Computed values

Within rMS-RPBEl, orthorhombic Ni2CuTi5 [Imm2] is found to have a density of states N(E) averaged over approximately EF ± 0.2 eV of 1.401 states/eV per atom.
Within HSE06, monoclinic La4GeAsTe2 [P2/m] (biaxial ε∥ = +1%, (010) plane) is found to have a density of states N(E) averaged over approximately EF ± 0.2 eV of 0.289 states/eV per atom, an E_strained − E_unstrained of 2.379 meV atom⁻¹ and an average in-plane stress (σxx + σyy)/2 (tensile > 0) of 1.141 GPa.
Within HSE06, orthorhombic PtHg4Cu3 [Pmmm] is found to have a density of states N(E) averaged over approximately EF ± 0.2 eV of 0.253 states/eV per atom.
rhombohedral SbSe2 [R-3m] was studied in HSE06+D3(BJ), where its density of states N(E) averaged over approximately EF ± 0.2 eV equals 0.488 states/eV per atom.
Within MS1, tetragonal PbSiAs2 [I-42d] is found to have a density of states N(E) averaged over approximately EF ± 0.2 eV of 0.023 states/eV per atom.
Within vdW-DF3-opt1, MgIn2GeN4 [Pmm2] (on the lattice of MgIn2SnN4) is found to have a density of states N(E) averaged over approximately EF ± 0.2 eV of 0.089 states/eV per atom.
tetragonal Ba5LiZn4 [P4/mmm] was studied in GAM, where its density of states N(E) averaged over approximately EF ± 0.2 eV equals 0.973 states/eV per atom.
rhombohedral Sc2SiS [R-3m] was studied in optB88-vdW, where its density of states N(E) averaged over approximately EF ± 0.2 eV equals 0.309 states/eV per atom and its average Fermi velocity equals 4.337 10⁵ m/s.
Within MS2, tetragonal MnPd6In [P4/mmm] is found to have a density of states N(E) averaged over approximately EF ± 0.2 eV of 0.770 states/eV per atom, a spin polarisation of the electronic states near the Fermi level of -16.08 % and a maximum atom-resolved spin moment of 3.996 μ_B.
Experiment gives MnTe2 (pyrite, Pa-3) an ordered moment of 5 μB (for Mn). Within r2SCAN, orthorhombic MnTe2 [Pnnm] is found to have a density of states N(E) averaged over approximately EF ± 0.2 eV of 0.376 states/eV per atom and a maximum atom-resolved spin moment of 2.692 μ_B.
monoclinic Ca2MnBiO6 [C2/m] was studied in v2-sregTM, where its density of states N(E) averaged over approximately EF ± 0.2 eV equals 0.215 states/eV per atom, its spin polarisation of the electronic states near the Fermi level equals 14.24 % and its maximum atom-resolved spin moment equals 2.734 μ_B.
Within LDA, rhombohedral Ta2CrMn3 [R-3m] (parallel spin configuration) is found to have a density of states N(E) averaged over approximately EF ± 0.2 eV of 1.722 states/eV per atom and a maximum atom-resolved spin moment of 0.004 μ_B.
VSe [P63/mmc] (-2.4% biaxial strain in the (10-10) plane) was studied in r2SCAN (remark: not the ground state), where its density of states N(E) averaged over approximately EF ± 0.2 eV equals 0.167 states/eV per atom, its average Fermi velocity equals 2.856 10⁵ m/s, its spin polarisation of the electronic states near the Fermi level equals 15.97 %, its maximum atom-resolved spin moment equals 2.671 μ_B and its average in-plane stress (σxx + σyy)/2 (tensile > 0) equals -3.514 GPa.
monoclinic Y2NiZn [P2_1/m] (-1.6% [001] uniaxial strain) was studied in PBEsol, where its density of states N(E) averaged over approximately EF ± 0.2 eV equals 0.814 states/eV per atom, its E_strained − E_unstrained equals 0.533 meV atom⁻¹ and its σ (uniaxial, tension positive) equals -0.473 GPa.
Within HSE06, Ti3NO2 [P-3m1] is found to have a density of states N(E) averaged over approximately EF ± 0.2 eV of 0.323 states/eV per atom.
Within PBEsol, monoclinic Co2Pd2Ni3 [Cm] (under +1.5% shear between [010] and [100]) is found to have a density of states N(E) averaged over approximately EF ± 0.2 eV of 1.131 states/eV per atom, a spin polarisation of the electronic states near the Fermi level of -75.72 %, a maximum atom-resolved spin moment of 1.888 μ_B, an E_strained − E_unstrained of 1.138 meV atom⁻¹ and a shear stress τ of 2.047 GPa.